Computed values

Within r2SCAN, a ruthenium-on-zirconium substitution in monoclinic zirconium dioxide in P2₁/c, No. 14 (x_Ru = 6.25%) is found to have a total magnetic moment per cell of 2 μ_B and a maximum atom-resolved spin moment of 1.259 μ_B.
A neutral Cu vacancy in LaRhCuZn in R3m (32-atom cell) was studied in HSE06, where its electronic density of states near the Fermi level (within about 0.4 eV) equals 0.403 states/eV per atom.
a (110)-oriented Al1 Cu1 Pd1 Zn1 surface in P4mm, No. 99 (10.7 Å slab) was studied in r2SCAN, where its mean nearest-neighbor separation equals 2.529 Å, its vertical distance between the film's topmost and bottommost nuclei equals 8.685 Å and its min. internuclear distance equals 2.497 Å.
A europium-on-barium substitution in Ba1 Ga1 Pt1 Sn2 in I4mm, No. 107 (1 of 5 replaced) was studied in MACE-MPA-0 (machine-learned potential), where its substitution energy E_sub equals 0.24 eV.
Within r2SCAN, a gold-on-tungsten substitution in tetragonal tungsten(VI) oxide in P4/ncc, No. 130 (1 of 8 replaced) is found to have a total magnetic moment per cell of 1 μ_B.
Within PBEsol, an arsenic-on-nitrogen substitution in La6 N1 O1 Sn2 in Fm-3m, No. 225 (1 of 4 replaced) (remark: doubtful) is found to have a substitution energy E_sub of 2.79 eV.
Within HSE06, a neutral phosphorus vacancy (next to 3 Al and 1 Ga) in Al3 Ga1 In2 P6 in Pm, No. 6 (simulation box of 24 atoms) is found to have a calculated widest gap in the density of states around EF of 0.415 eV and a calculated HOMO-LUMO energy gap ΔEHL of 0.000 eV.
ZrGe in Cmcm was studied in HSEsol+SOC, where its electronic density of states near the Fermi level (within about 0.2 eV) equals 0.276 states/eV per atom and its average vF equals 4.347 10⁵ m/s.
A neutral bismuth vacancy (site 2 of 2) in Bi2 Mn1 O6 Zn1 in R3, No. 146 (simulation box of 30 atoms) was studied in PBEsol (remark: doubtful), where its calculated widest gap in the density of states around EF equals 0.657 eV.
Within rVV10, a sheet of NbMoS2Se2 in C2/m (1 layer) is found to have a formation enthalpy of -0.78 eV per atom.
Within r2SCAN, the (100) surface of CaPd2Sn in Pna21 (7.5 Å film) is found to have a vacuum work function of 3.35 eV.
A cadmium-on-aluminum substitution (site 4 of 5) in Ag1 Al7 Ca2 in C222, No. 21 (1 of 21 replaced) was studied in PET-OMat-S (machine-learned potential), where its substitution energy E_sub equals 0.11 eV.
As1 Pd5 Pt1 in P4/mmm, No. 123 was studied in HISS, where its electronic density of states near the Fermi level (within about 0.4 eV) equals 0.399 states/eV per atom.
Within r2SCAN+D3(BJ), Cu6InSn in P-6m2 is found to have a formation enthalpy of 0.01 eV per atom.
a (11-20)-oriented ordered K₂.₅Li₀.₅Sb surface in R-3m, No. 166 (11.9 Å slab) was studied in HISS (remark: doubtful: it includes the strain energy of another functional's geometry), where its surface formation energy equals 0.27 J/m^2.
A selenium-on-sulfur substitution (site 2 of 2) in Cd2 Mg1 S3 in Immm, No. 71 (1 of 15 replaced) was studied in HSE06, where its substitution energy E_sub equals 0.23 eV.
Within LDA, B2 Fe5 Hf1 in Immm, No. 71 is found to have an electronic density of states near the Fermi level (within about 0.4 eV) of 0.808 states/eV per atom, a spin polarization near the Fermi level of -22.45 % and a maximum atom-resolved spin moment of 1.884 μ_B.
Within r2SCAN, the (110) surface of InNiGe in F-43m (4.2 Å film) is found to have a mean nearest-neighbor separation of 2.446 Å, a vertical distance between the film's topmost and bottommost nuclei of 2.576 Å and a min. internuclear distance of 2.369 Å.
A neutral manganese vacancy in Al1 Fe1 Mn1 Ru1 in R3m, No. 160 (simulation box of 32 atoms) was studied in r2SCAN (remark: doubtful), where its electronic density of states near the Fermi level (within about 0.4 eV) equals 0.659 states/eV per atom, its spin polarization near the Fermi level equals -10.30 %, its total magnetic moment per cell equals 1.251 μ_B and its maximum atom-resolved spin moment equals 3.043 μ_B.
Within r2SCAN+D3(BJ)-ATM+SOC, a (010)-oriented Cu1 Hg1 In1 Te3 surface in Cm, No. 8 (4.4 Å slab) (remark: doubtful: it includes the strain energy of another functional's geometry) is found to have a surface formation energy of 0.32 J/m^2.
Within r2SCAN, a rhenium-on-molybdenum substitution (site 1 of 2) in Mo3 Ta1 W4 in Pmmm, No. 47 (1 of 12 replaced) is found to have a substitution energy E_sub of -0.10 eV.
a (100)-oriented Ba1 La1 Ni1 O6 Ru1 surface in I-4, No. 82 (11.1 Å slab) was studied in r2SCAN+rVV10, where its net magnetization equals 0.50 μ_B/atom.
a (11-20)-oriented Be1 Cd1 Hg1 S3 surface in P3m1, No. 156 (3.9 Å slab) was studied in r2SCAN, where its VBM depth below vacuum equals 6.34 eV.
A bismuth-on-titanium substitution in orthorhombic calcium titanate in Pnma, No. 62 (1 of 8 replaced) was studied in TM (remark: doubtful: the moment doesn't fit the electron count, so bands are partly filled on this k-mesh), where its total magnetic moment per cell equals 0.775 μ_B and its maximum atom-resolved spin moment equals 0.157 μ_B.